{"compound": "Si2GeO6", "space_group": "#21", "system": "-1% equibiaxial strain in (010)", "method": "rigid-ion Morse (force field)", "volume [Å³/atom]": 14.8}
{"compound": "Sn5STe4", "space_group": "#139", "method": "AM05", "lowest optical phonon at the zone centre (negative if imaginary) [cm⁻¹]": -88.98}
{"compound": "Na4CuNiF8", "space_group": "I4/mcm", "method": "r²SCAN", "largest spin moment on one atom [μB]": 1.770}
{"compound": "PdCoSi2", "space_group": "#11", "method": "MACE-MPA-0 (machine-learned potential)", "shear modulus (Hill average) [GPa]": 67.93, "Young's modulus (Hill average) [GPa]": 179.1}